Calculated properties

[DFT-r2SCAN] HfTaNb2N4 in P2/m, at 5 GPa: cell length a = 5.398 Å, lattice constant b = 3.123 Å, cell length c = 5.412 Å, volumetric mass density = 11.61 g/cm^3, average nearest-neighbor distance = 2.189 Å, minimum distance from Hf to its nearest neighbors = 2.186 Å
[PBE+D3(BJ)] Br2Cl3F3 in Cm, no. 8, biaxial ε_∥ = +0.75%, (001) plane: cell length a = 8.740 Å, lattice constant b = 6.679 Å, cell length c = 6.456 Å, volumetric mass density = 2.850 g/cm^3, average nearest-neighbor distance = 2.088 Å, minimum distance from Br to its nearest neighbors = 1.854 Å
[DFT-PBE] Cr16GeSi6Tb6 in Fm-3m, no. 225: cell length a = 12.29 Å
[PBE+D3(BJ)] BrCu2P in P-6m2, no. 187, pressurized to 2 GPa: cell length a = 3.905 Å, cell length c = 17.51 Å, volumetric mass density = 5.127 g/cm^3, average nearest-neighbor distance = 2.293 Å, minimum distance from Cu to its nearest neighbors = 2.255 Å, first-shell Cu bond distance (max.) = 2.582 Å
[DFT-PBE] AsFe2IZr2 in R3m, no. 160, pressurized to 10 GPa: cell length a = 4.135 Å, cell length c = 20.39 Å, volumetric mass density = 8.182 g/cm^3, average nearest-neighbor distance = 2.484 Å, minimum distance from I to its nearest neighbors = 2.543 Å, first-shell I bond distance (max.) = 2.557 Å
[DFT-PBEsol] CdCu2O4Sn in P-3m1, no. 164: cell length a = 3.411 Å, cell length c = 11.49 Å, volumetric mass density = 6.056 g/cm^3, average nearest-neighbor distance = 1.900 Å, minimum distance from Cu to its nearest neighbors = 1.753 Å, first-shell Cu bond distance (max.) = 1.851 Å
[DFT-r2SCAN] I2Zr, isolated sheet: cell length a = 3.772 Å, lattice constant b = 6.915 Å, average nearest-neighbor distance = 2.943 Å, vertical height h between the lowest and highest atoms = 4.403 Å
[DFT-PBE] CrMoNi6 in Pmm2, no. 25: cell length a = 4.162 Å, lattice constant b = 5.026 Å, cell length c = 4.405 Å, volumetric mass density = 9.011 g/cm^3, average nearest-neighbor distance = 2.493 Å